DFT results

Si0.5Ge0.5(100)-(2×1):Cl surface (one Cl on each dimer atom) with 6.5 O per nm² then adsorbed, simulation cell with a 1.23 nm² cross-section parallel to the surface by r2SCAN+rVV10 (remark: a rebuilt layer, which a real surface needn't reach; from a provisional projection; one random arrangement of the alloy) → mean ICOHP of the intact back bonds to Ge, Si before the modification (surface Ge bonded to 1 O of the added atoms) -5.26 eV, mean ICOHP of the intact back bonds to Ge, Si after the modification (surface Ge bonded to 1 O of the added atoms) -5.41 eV